Simulation summary

Sn2Ge3C (Imm2) by HSE06 => lowest zone-center optical phonon frequency (negative if imaginary) 47.96 cm⁻¹